crystal, symmetry, case, expt., functional, remark, result
monoclinic Cd4HgMgS3Se3, Cm, -, -, AM05, -, average volume per atom 26.7 A^3/atom
trigonal vanadium sulfide VS2, P-3m1, "sheet, 3L", -, LDA, -, electron work function 5.76 eV
intermetallic LiIrGa2, -, "(110) film, with a thickness of about 8 Å", -, PBEsol, -, electron work function 4.11 eV
monoclinic GeO8Si2Sn, C2, -, -, PBE0, -, calculated maximum gap around the Fermi energy 6.060 eV; calculated energy gap between occupied and unoccupied states 6.060 eV
trigonal chromium iron telluride CrFeTe2, P-3m1, -, -, PBE, -, density of states N(E) averaged over approximately EF ± 0.2 eV 0.456 states/eV per atom; average Fermi velocity 3.956 10⁵ m/s; spin polarization around the Fermi energy 76.97 %; largest local magnetic moment (spin contribution) 3.593 μB
quartz (O2Si), P3_121, "(0001) facet, d_slab = 5.5 Å", O2Si (amorphous): ionisation energy = 9.4 eV, PBEsol, -, ionization energy 8.25 eV
rhombohedral gallium aluminum oxide GaAlO3, R32, "V_O⁰ defect (site 2 of 2), 40-atom cell, μi = μi(pure element)", -, PBE+D3(BJ), doubtful: it includes the strain energy of another functional's geometry, defect formation enthalpy ΔHf 6.27 eV
NbWS2Te2, Pm, -, -, PBE+D3(BJ), -, average volume per atom 21.2 A^3/atom
trigonal CN2Ti3, P-3m1, "(10-10) facet, d_slab = 7.9 Å", -, r2SCAN, -, electron work function 3.95 eV
CdI2-type HfS2, -, "sheet, 3L", -, PET-OMAD-S+D3(BJ) (machine-learned potential), -, cleaving energy 0.69 J/m²
tetragonal In, I4/mmm, "(110) facet, d_slab = 9.7 Å", "In (tetragonal, I4/mmm): work function = 4.12 eV", r2SCAN, -, electron work function 4.08 eV
Si2SnGe, Cm, -, -, PBEsol, -, E_form 0.10 eV atom⁻¹
4H hexagonal Ag, -, -, -, LDA, -, density of states N(E) averaged over approximately EF ± 0.2 eV 0.280 states/eV per atom; average Fermi velocity 13.50 10⁵ m/s
w-BN, P6_3mc, "(11-20) facet, d_slab = 3.8 Å", -, PBEsol, -, ionization energy 6.25 eV
anatase-type O2Zr, I4_1/amd, "(110) facet, d_slab = 4.2 Å", -, HSE06@PBE, -, ionization energy 6.52 eV
tetragonal ordered Al0.5Ga0.5P, P-4m2, -, -, PBEsol, -, unit-cell parameter a 3.858 angstrom; cell parameter along the c axis 5.453 angstrom